Computed values

With r2SCAN, we obtain for titanium(IV) oxide (P3221, #154) ((0001) biaxial strain, ε = +1.6%) a conduction-band effective mass of 1.20 m_e. Experiment gives unstrained TiO2 (anatase, I41/amd) an electron mass of 1 m_e (approximate).
With revPBE, we obtain for ordered Ca0.5Sr0.5TiO3 (P4mm, #99) a conduction-band effective mass of 0.62 m_e.
With rVV10, we obtain for ZnSn3O4 (P4mm) (at 6 GPa) a conduction-band effective mass of 0.43 m_e.
With PBEsol, we obtain for sodium metagermanate (Cmc21, #36) a conduction-band effective mass of 0.42 m_e.
With GFN1-xTB (tight binding), we obtain for 3R-MoS2 (R3m) (+0.75% shear strain between [0001] and [11-20]) (remark: doubtful: it relaxed to a cell whose proportions differ from the given one's by over 8%) a conduction-band effective mass of 0.80 m_e. In experiments on MoS2 (P63/mmc), the electron mass is 0.85 m_e (approximate, electron-doped surface layer, density of order 1e13 cm-2, ARPES).
With rev-vdW-DF2, we obtain for HfSi4C5 (R3m) a conduction-band effective mass of 0.69 m_e.
With PBEsol, we obtain for ordered Ba0.5Sr0.5ZrO3 (P4/mmm, #123) a conduction-band effective mass of 0.49 m_e.
With PBEsol, we obtain for Li2 O4 Pb1 Ti1 (I-4m2, #119) (remark: doubtful: the gap is so narrow that the bands may be inverted) a conduction-band effective mass of 0.79 m_e.
With r2SCAN, we obtain for O9 Pb3 Sn1 Zr2 (Cm, #8) a conduction-band effective mass of 0.38 m_e.
With PBE, we obtain for Hf1 O8 Si1 Zr2 (I-4, #82) (with the lattice vectors of HfZr2TiO8) (remark: doubtful) a conduction-band effective mass of 4.00 m_e.
With r2SCAN, we obtain for ordered Sn0.5Si0.5O2 (P2, #3) (under uniaxial strain of +1% in the [010] direction) a conduction-band effective mass of 0.49 m_e.
Calculations on bismuth(III) bromide (P-31m, #162) with PBE+D3(BJ) yield a conduction-band effective mass of 0.50 m_e.
Calculations on delafossite CuAlO2 (R-3m) (+1.6% biaxial strain in the (0001) plane) with WC yield a conduction-band effective mass of 0.64 m_e.
With PBEsol, we obtain for ordered Hf0.75Zr0.25O2 (Pmm2, #25) ((100) biaxial strain, ε = -1.6%) a conduction-band effective mass of 0.78 m_e.
Calculations on Lu1 O7 Si2 Y1 (C2/m, #12) ((100) biaxial strain, ε = -1.5%) with r²SCAN+rVV10 yield a conduction-band effective mass of 0.50 m_e.
Calculations on 2H-plumbous iodide ((0001) biaxial strain, ε = -2.4%) with PBE+D3(BJ) yield a conduction-band effective mass of 0.30 m_e.